Simulation summary

Task: estimate the r²SCAN result for a (110) slab of Ta₂Nb₅ (I4/mmm) (6.9 Å thick).
Answer: average DOS within approximately ±0.2 eV of the Fermi level 1.231 states/eV per atom

Q: What does HSE06 give for a (001) slab of LaPd₄Sn₆ (I-42m) (10.0 Å thick)?
A: The average DOS within approximately ±0.2 eV of the Fermi level is 0.298 states/eV per atom.

Q: What does PBEsol give for a (11-20) slab of YAgAl₄Ge₂ (R-3m) (4.2 Å thick)?
A: The average DOS within approximately ±0.2 eV of the Fermi level is 0.574 states/eV per atom.

Task: estimate the r2SCAN+SOC result for Hf₂TaGe₆ (C222).
Answer: average DOS within approximately ±0.2 eV of the Fermi level 0.264 states/eV per atom

Task: estimate the PBEsol result for a (11-20) slab of BaIr₂PdGa₄ (R-3m) (4.3 Å thick).
Answer: average DOS within approximately ±0.2 eV of the Fermi level 0.653 states/eV per atom

Task: estimate the PBEsol result for a (010) slab of gallium (Cmcm) (8.0 Å thick).
Answer: average DOS within approximately ±0.2 eV of the Fermi level 0.494 states/eV per atom

Q: What does r2SCAN+SOC give for a (001) slab of Nb₄O₅ (P4₂/nmc) (7.2 Å thick)?
A: The average DOS within approximately ±0.2 eV of the Fermi level is 0.247 states/eV per atom.

Q: What does LDA give for a nanosheet of NbGeTe₄ (Cmc2₁) (1 layer thick)?
A: The average DOS within approximately ±0.2 eV of the Fermi level is 0.486 states/eV per atom.